* Ti2RhPtGa2 (P-6m2), +1.6% biaxial strain in the (0001) plane: v2-sregTM calculated VBM–CBM gap 0.0 eV
* orthorhombic BaBr2I2Sr (Imma, orthorhombic): TASK electron effective mass m* 0.51 m₀
* monoclinic PdPt2Sc2Zr (C2/c, monoclinic), under biaxial strain of +2% in the (001) plane: MS-PBEl N(E) within ~0.4 eV of EF 0.492 states/eV per atom
* Ca6PtAg (Amm2), +1.5% uniaxial strain along [010]: DFT (r2SCAN) mean atomic volume 33 Å^3/atom
* orthorhombic BGaIn2P4 (Pmm2, orthorhombic): optB88-vdW (remark: doubtful: it includes the strain energy of another functional's geometry) E_form -0.1 eV/atom
* monoclinic In2Li2S3Se (C2, monoclinic): DFT (r2SCAN) E_form -1.1 eV/atom
* In2GaAl3As6 (P31m): DFT (r2SCAN) theoretical density 4.671 g/cm^3, mean nearest-neighbour distance 2.480 Å, a 7.105 Å, lattice constant c 6.748 Å, mean distance d_avg of the 4 nearest atoms from the As site 2.520 Å
* monoclinic Te2Zr (C2/m, monoclinic): DFT (LDA) mean atomic volume 28 Å^3/atom